First-principles data

formula, system, theory, "Ta–O distance for the bond formed in the reaction, in the product [angstrom]"
"hydroxylated anatase TiO2(001), with 4.7 terminal OH per nm²", "reaction O-H* + Ta(NMe2)5 → O-Ta(NMe2)4* + HNMe2 (first ligand exchange), 1.28 nm² cell", r2SCAN+rVV10, 2.05